Simulation summary

Formula & Symmetry & Case & Functional & Result \\
\hline
AgGe$_3$Te$_4$ & Pm & (2 0 $\bar{1}$)-oriented surface & r2SCAN & γ$_{surf}$ 0.30 J/m² \\
La3Au8Al3 & C2/m & - & anisotropic Eliashberg theory in r²SCAN & anisotropic Eliashberg T$_c$ (r2SCAN) 0.7 K \\
Zr3O3N2 & Cmcm & start: r²SCAN & G0W0@r²SCAN & minimum direct gap from r²SCAN-based G₀W₀ 4.54 eV; smallest vertical gap minus band gap by single-shot GW on r2SCAN orbitals 0.18 eV \\
alpha-MnAs & P63/mmc & j: 1.2, double counting: fixed, bands: r2scan, kelvin: 600, wavelength: 5000 & r²SCAN+DMFT at 600 K with J = 1.2 eV, no U on the anions and a fixed double counting, paramagnetic, from the conductivity under 0.5 eV & DMFT plasma energy from the partial conductivity sum rule with a cutoff of 0.5 eV 3.81 eV \\